Computed values

## amorphous InGaZnO4 (cooled at 3 K/ps), O atom (bonded to 2 In, 1 Ga and 1 Zn; 3.96 Å from the defect) at an O vacancy holding one H (charge +1; as H on metal; the missing O was bonded to 3 In and 1 Zn; nearest metals Zn at 2.0 Å, In at 2.0 Å, In at 2.7 Å, In at 3.1 Å and Ga at 3.3 Å)
r2SCAN results
remark: such values missed their lab check; a learned potential made the glass
quadrupole coupling C_Q of ¹⁷O: 4.57 MHz
field-gradient asymmetry η: 0.56

## amorphous GaZnO_x (Ga/Zn = 1/5), O atom (bonded to 1 Ga and 3 Zn; 2.83 Å from the defect) at interstitial H (charge -1; as H on metal; nearest metals Zn at 1.7 Å, Zn at 1.8 Å, Zn at 2.6 Å, Zn at 3.3 Å and Zn at 3.3 Å)
LAK on r²SCAN geometries results
remark: such values missed their lab check; a learned potential made the glass; usually not the lowest form at this charge
quadrupole coupling C_Q of ¹⁷O: 2.79 MHz

## amorphous InZnO_x (In/Zn = 5/1), O atom (bonded to 3 In; 3.50 Å from the defect) at an O vacancy (charge 0; the missing O was bonded to 3 In and 1 Zn; nearest metals In at 1.8 Å, Zn at 2.4 Å, In at 2.6 Å, In at 2.7 Å and In at 3.0 Å)
LAK on r²SCAN geometries results
remark: such values missed their lab check; a learned potential made the glass; it may ionize in a larger cell
quadrupole coupling C_Q of ¹⁷O: 3.68 MHz

## amorphous InZnO_x (In/Zn = 1/1), O atom (bonded to 4 In; 2.81 Å from the defect) at interstitial H (charge +1; as a hydroxyl; nearest metals In at 2.6 Å, Zn at 2.6 Å, In at 2.7 Å, In at 2.9 Å and In at 3.0 Å)
LAK on r²SCAN geometries results
remark: such values missed their lab check; a learned potential made the glass; includes a lasting rearrangement of the glass
quadrupole coupling C_Q of ¹⁷O: 2.87 MHz

## a-InGaZnO (In:Ga:Zn = 5:1:3), O atom (bonded to 2 In and 1 Ga; 3.92 Å from the defect) at interstitial H (charge +1; as a hydroxyl; nearest metals Zn at 2.2 Å, Ga at 2.4 Å, In at 2.5 Å, In at 2.8 Å and In at 2.9 Å)
r2SCAN results
remark: such values missed their lab check; a learned potential made the glass; the sign means little, as η is near 1
quadrupole coupling C_Q of ¹⁷O: 3.63 MHz
field-gradient asymmetry η: 0.93

## a-InGaZnO (In:Ga:Zn = 1:1:4), O atom (bonded to 1 In, 1 Ga and 2 Zn; 3.41 Å from the defect) at an O vacancy holding one H (charge +1; as H on metal; the missing O was bonded to 1 In, 1 Ga and 1 Zn; nearest metals In at 1.8 Å, Zn at 2.5 Å, Ga at 2.6 Å, In at 3.2 Å and Zn at 3.4 Å)
HSE06 on r²SCAN geometries results
remark: such values missed their lab check; a learned potential made the glass
quadrupole coupling C_Q of ¹⁷O: -2.85 MHz

## amorphous In-Ga-Zn oxide (In:Ga:Zn = 1:1:2), O atom (bonded to 1 Ga and 3 Zn; 3.89 Å from the defect) at interstitial H (charge -1; as H on metal; nearest metals Zn at 1.7 Å, In at 1.9 Å, Zn at 2.3 Å, Zn at 2.9 Å and Ga at 3.1 Å)
r2SCAN results
remark: such values missed their lab check; a learned potential made the glass; usually not the lowest form at this charge; includes a lasting rearrangement of the glass
quadrupole coupling C_Q of ¹⁷O: -1.12 MHz
field-gradient asymmetry η: 0.23

## amorphous In-Ga-Zn oxide (In:Ga:Zn = 1:2:1), O atom (bonded to 2 In and 2 Zn; 3.10 Å from the defect) at an O vacancy holding one H (charge -1; as H on metal; the missing O was bonded to 1 In, 1 Ga and 1 Zn; nearest metals In at 2.0 Å, Zn at 2.1 Å, Ga at 2.6 Å, Ga at 3.2 Å and Zn at 3.5 Å)
LAK on r²SCAN geometries results
remark: such values missed their lab check; a learned potential made the glass; metals trap two of the electrons, and in HSE06 such forms are almost never as stable as charge +1; includes a lasting rearrangement of the glass
quadrupole coupling C_Q of ¹⁷O: 1.62 MHz

## a-InGaZnO (In:Ga:Zn = 1:3:2), O atom (bonded to 3 Ga; 3.08 Å from the defect) at an O vacancy (charge 0; the missing O was bonded to 1 In, 1 Ga and 1 Zn; nearest metals Zn at 1.7 Å, In at 2.0 Å, Ga at 2.6 Å, Zn at 3.2 Å and Ga at 3.6 Å)
r2SCAN results
remark: such values missed their lab check; a learned potential made the glass
quadrupole coupling C_Q of ¹⁷O: 5.52 MHz
field-gradient asymmetry η: 0.22

## amorphous GaZnO_x (Ga/Zn = 5/1), O atom (bonded to 3 Ga; 2.93 Å from the defect) at an O vacancy (charge 0; the missing O was bonded to 2 Ga and 1 Zn; nearest metals Ga at 1.6 Å, Ga at 1.8 Å, Zn at 2.5 Å, Ga at 3.0 Å and Ga at 3.3 Å)
HSE06 on r²SCAN geometries results
remark: such values missed their lab check; a learned potential made the glass
quadrupole coupling C_Q of ¹⁷O: 6.30 MHz

## amorphous InGaO_x (In/Ga = 1/1), O atom (bonded to 1 In and 2 Ga; 3.80 Å from the defect) at an O vacancy holding one H (charge -1; as H on metal; the missing O was bonded to 3 In and 1 Ga; nearest metals In at 2.0 Å, Ga at 2.1 Å, In at 2.2 Å, In at 2.4 Å and Ga at 3.2 Å)
r2SCAN results
remark: such values missed their lab check; a learned potential made the glass; it may ionize in a larger cell; metals trap two of the electrons, and in HSE06 such forms are almost never as stable as charge +1
quadrupole coupling C_Q of ¹⁷O: 5.11 MHz
field-gradient asymmetry η: 0.29

## a-InGaZnO (In:Ga:Zn = 1:3:6), O atom (bonded to 1 Ga and 2 Zn at 1.80 to 1.96 Å), defect-free quenched configuration #3
HSE06 on r²SCAN geometries results
remark: such values missed their lab check; a learned potential made the glass
quadrupole coupling C_Q of ¹⁷O: 4.32 MHz

## amorphous In-Ga-Zn oxide (In:Ga:Zn = 3:1:2), O atom (bonded to 3 In and 1 Zn at 2.08 to 2.32 Å), defect-free, quenched sample 7
r²SCAN with semicore states results
remark: such values missed their lab check; a learned potential made the glass
quadrupole coupling C_Q of ¹⁷O: -3.22 MHz

## a-InGaZnO (In:Ga:Zn = 2:1:3), O atom (bonded to 3 In and 1 Zn; 3.14 Å from the defect) at an O vacancy holding one H (charge +1; as H on metal; the missing O was bonded to 1 In and 2 Zn; nearest metals Zn at 2.0 Å, Zn at 2.2 Å, In at 2.5 Å, Zn at 3.0 Å and In at 3.1 Å)
LAK on r²SCAN geometries results
remark: such values missed their lab check; a learned potential made the glass
quadrupole coupling C_Q of ¹⁷O: 2.37 MHz

## amorphous In-Ga-Zn oxide (In:Ga:Zn = 4:2:3), O atom (bonded to 2 In, 1 Ga and 1 Zn at 1.84 to 2.43 Å), defect-free, quenched sample 6
r2SCAN results
remark: such values missed their lab check; a learned potential made the glass
quadrupole coupling C_Q of ¹⁷O: 3.18 MHz
field-gradient asymmetry η: 0.44

## amorphous In2O3, O atom (bonded to 4 In at 2.22 to 2.47 Å), defect-free, quenched sample 4
r2SCAN results
remark: such values missed their lab check; a learned potential made the glass
quadrupole coupling C_Q of ¹⁷O: -2.74 MHz
field-gradient asymmetry η: 0.83